Simulation summary

At the TASK level, KCsTe in F-43m shows a calculated lowest direct bandgap of 4.667 eV.